Calculated properties

Ca5MgSSe5 [Cm]
functional: N12
ΔH_f: -1.72 eV/atom

Ti-Ir-Ni-Ga compound Ti3Ir2NiGa3 [P-62m]
functional: DFT-HSE06
remark: doubtful: it includes the strain energy of another functional's geometry
ΔH_f: -0.88 eV/atom